ZrN/2.3 nm HfO2/0.7 nm SiO2 gate stack (cap plane: 2 Al + 1 Zr, O-plane vacancies: 3, contact-plane vacancies: 4, 2nd plane: 2 O) / PBEsol interface lineup with HSE06 oxide band edges / effective work function 4.71 eV
NbC electrode on a bilayer dielectric of 2.8-nm-thick HfO2 and 0.6-nm-thick SiO2 with 1 nitrogen atom(s) in the oxygen plane / PBEsol interface line-up with HSE06 oxide band edges / effective work function 3.84 eV
TiC electrode on a HfO2/SiO2 bilayer (2.1 nm/0.7 nm) with an oxygen plane containing 3 carbon and a contact plane containing 3 hafnium and 1 tantalum / PBEsol interface line-up with HSE06 oxide band edges / effective work function 4.60 eV
MoC on 2.2 nm HfO2 and 0.5 nm SiO2, oxygen plane with 1 C and 2 N / PBEsol interface line-up with HSE06 oxide band edges / effective work function 4.51 eV
HfN on 2.1 nm HfO2 and 0.5 nm SiO2, oxygen plane with 3 N, contact plane with 4 Mo / PBEsol interface line-up with HSE06 oxide band edges / effective work function 4.49 eV
WC on 2.2 nm HfO2 and 0.75 nm SiO2, oxygen plane with 1 C and 2 N / PBEsol interface line-up with HSE06 oxide band edges / effective work function 4.39 eV
TiN electrode on a bilayer dielectric of 1.2-nm-thick HfO2 and 0.5-nm-thick SiO2 with 3 carbon atom(s) in the oxygen plane / PBEsol interface lineup with HSE06 oxide band edges / effective work function 4.58 eV
NbN/HfO2/SiO2 structure (t_HfO2 = 1.8 nm, t_SiO2 = 1 nm) whose cap, oxygen and second planes respectively contain 1 Sr, 3 N and 2 vacancies / PBEsol interface line-up with HSE06 oxide band edges / effective work function 4.71 eV